crystal; space group; system; method; remark; result
NbC (niobium carbide); Fm3̄m; Clᵢ defect, Cl on the C site with the host atom pushed off it, p(Cl₂) = 1 bar, assuming no compound formation; r2SCAN+rVV10 on rescaled r2SCAN geometries; "not checked against measurements; the defect's cell may have distorted, which slightly raises its energy; the small cell strains the interstitial, raising its energy"; "log10 of the solubility in Cl atoms per host atom (100 °C) -92.2; log10 of the solubility in Cl atoms per host atom (400 °C) -52.6; log10 of the solubility in Cl atoms per host atom (800 °C) -34.2"
bare W(110); -; "surface W atom (bonded to 10 W, and to O of the adsorbate; 0.1 Å above the adsorbate-free surface's top heavy atom; one of 2 alike) beside intact adsorbed CoCp(CO)2, coverage 0.88 per nm²"; r2SCAN on r2SCAN+rVV10 geometries; at best metastable, as a reacted form is lower; "Bader charge of W (ground state) 0.20 e; Bader charge of W (with the core hole, counting its charge) -0.35 e"
zincblende gallium arsenide; -; Ti_Ga defect, charge 0, spin 1/2, about D2d symmetry, nucleus: As with 4 Ga at 2.45 to 2.46 Å, 6.18 Å from the atom with the most spin, mean of 4 alike; HSE06; "the isotropic part lacks core polarization; in a test radical the isotropic part was over 25% off the all-electron value"; "principal ⁷⁵As hyperfine value (smallest in size) -1.51 MHz; principal ⁷⁵As hyperfine value (middle in size) -1.59 MHz; principal ⁷⁵As hyperfine value (largest in size) -3.81 MHz"
a-InGaZnO₄ (6.9 OH/nm²); -; "Ga atom (in C2H7GaNO; bonded to O and N, and to 2 O of the surface) of the adsorbed product of the step O-Ga(NMe2)2* + H2O → O-Ga(NMe2)(OH)* + HNMe2 (earlier: Ga(NMe2)3 monomer binds at O-H and loses NMe2 as HNMe2), coverage 0.86 × 10¹⁴ cm⁻²"; r2SCAN ΔSCF on r2SCAN+rVV10 geometries; "not checked against measurements; one small patch, and a learned potential made the glass; the surface is metastable, as it has a lower form; the product may have lower forms"; "core-level Ga 2p3/2 binding-energy shift (relative to Ga bonded to 3 N in gaseous Ga(NMe2)3) -0.19 eV; initial-state part of the Ga 2p3/2 shift (relative to Ga bonded to 3 N in gaseous Ga(NMe2)3) 0.21 eV; final-state (screening) part of the Ga 2p3/2 shift (relative to Ga bonded to 3 N in gaseous Ga(NMe2)3) -0.40 eV"
*C₂H₂ → *CHC + *H over Ir(100); -; -; harmonic transition-state theory on optB88-vdW//rev-vdW-DF2; the same calculation in rev-vdW-DF2 missed its lab check on barriers; "log10 of the forward rate constant in s⁻¹ (200 °C) 3.9; log10 of the forward rate constant in s⁻¹ (300 °C) 5.6; log10 of the forward rate constant in s⁻¹ (400 °C) 6.8; log10 of the backward rate constant in s⁻¹ (300 °C, per site at unit coverages) 6.5; log10 of the reaction probability per collision from the gas (300 °C) 0.0"
GaN (0001) slab carrying 0.75 F per top Ga plus 7.6 adsorbed HF per nm²; -; 1.05 nm² slab cell; r2SCAN+rVV10; "a rebuilt layer, which a real surface needn't reach; the polar slab has an unscreened field"; "mean Bader charge before the modification (lifted surface N bonded to 3 H of the added atoms) -1.61 e; mean Bader charge after the modification (lifted surface N bonded to 3 H of the added atoms) -1.24 e; mean length of the intact back bonds to Ga before the modification (lifted surface N bonded to 3 H of the added atoms) 1.969 Å; mean length of the intact back bonds to Ga after the modification (lifted surface N bonded to 3 H of the added atoms) 1.942 Å"
gas-phase dissociative ionization e⁻ + InMe2(SiMe3) → InMe(SiMe3) + CH3⁺ + 2 e⁻; -; -; CCSD(T)//ωB97X-D3(BJ); not checked against measurements; thermochemical threshold energy at 0 K 12.48 eV
Mg substituting for Cu at the Σ5 (210)[001] symmetric tilt grain boundary in fcc Cu; -; one Mg atom per 0.14 nm² of boundary, pulled along its normal at 0 K with the lateral lattice held, 30-site bicrystal 3.6 Å across at its narrowest with boundaries 12 Å apart, strain counted from the clean bicrystal's length, tension positive; RPBE; not fully relaxed; normal stress (at 21% strain) 6.7 GPa
interstitial O near the interface of amorphous HfO2 on amorphous Al2O3; -; 1.7 Å into the amorphous Al2O3 from interface 1, bonded to 2 Al + 1 Hf at charge +2, bonded to 3 Al at charge -2; TASK; "one site in one model; includes a wider rearrangement of the stack; its depth differs with its charge; the same calculation in HSE06 missed its lab check"; transition level above valence band of amorphous HfO2 (0/-2) 1.13 eV
interstitial Sc in organosilicate glass (SiCOH) with a CH3/Si ratio of 2/3; -; q = +2, average of the lowest-energy sites of the cells; r2SCAN; the glass is a bond-switching model; "Bader charge of Sc 1.65 e; net spin moment 1 μB"
diamond (carbon); -; Li_C defect, charge -2, spin 1/2, about C3v symmetry, nucleus: C with 3 C at 1.47 to 1.50 Å and 1 Li at 1.70 Å, 2.8 Å from the atom with the most spin, mean of 3 alike; DD-PBE0 on HSE06 geometries; -; "isotropic ¹³C hyperfine coupling a 19.9 MHz; axial ¹³C hyperfine coupling b (A∥ = a + 2b) 9.94 MHz; net spin on the atom (in its Voronoi cell) 0.077 electrons"
baddeleyite (zirconia); -; Hf_Zr–Nb_Zr, charge -1, spin 1, about C1 symmetry, nucleus: O with 2 Zr at 2.14 to 2.23 Å, 1 Hf at 2.19 Å and 1 Nb at 2.23 Å, 2.23 Å from the atom with the most spin; HSE06; -; "principal ¹⁷O hyperfine value (smallest in size) 1.49 MHz; principal ¹⁷O hyperfine value (middle in size) -1.76 MHz; principal ¹⁷O hyperfine value (largest in size) 4.60 MHz; core-polarization part of the isotropic ¹⁷O hyperfine coupling 1.09 MHz"
NH-terminated TiN(111) (1 ML of NH on the sites of the next N layer); -; Hf atom (bonded to 4 I, and to 3 N of the surface) of intact adsorbed HfI4, coverage 1.08 × 10¹⁴ cm⁻²; PBEsol ΔSCF on r2SCAN+rVV10 geometries; "its lab check passed, but had no case like this; an idealized termination; its calibration, in a metal, may not carry over; less sure for a transition metal in a compound"; core-level Hf 4f7/2 binding energy (from the Fermi level, calibrated to one measured line) 16.21 eV
reaction (CH₃)₂NNH₂* → CH₃N(CH₂)NH₂* + H* on Mo(110) with 1.1 toluene per nm² preadsorbed; -; slab cell with a surface area of 1.75 nm²; harmonic transition-state theory on rev-vdW-DF2; "this method missed its lab check on clean surfaces' barriers; may be too fast, as any rise to the separated fragments isn't counted"; "log10 of the forward rate constant in s⁻¹ (200 °C) 9.3; log10 of the forward rate constant in s⁻¹ (300 °C) 9.9; log10 of the forward rate constant in s⁻¹ (400 °C) 10.3"
Ta(100) without adsorbates; -; recoil ejection of Ta from the surface, surface-normal outward recoil of the topmost Ta (9 Ta-Ta bonds to the surface), lateral cell 0.87 nm², 0 K; r2SCAN; -; "mean length of its Ta-Ta bonds to the surface (before the kick) 3.03 Å; Bader charge of the kicked Ta (before the kick) -0.14 e; mean Bader charge of the Ta bonded to it (before the kick) -0.04 e"
reactant complex (RC) of the protolysis Ta(CH₃)₃Cl₂(g) + CH₃SH(g) → Ta(CH₃S)(CH₃)₂Cl₂(g) + CH₄(g); -; 2S+1 = 1; PBE0-D3(BJ)//ωB97X-D3(BJ); not checked against measurements; enthalpy at 298 K relative to the separated reactants -23.1 kJ/mol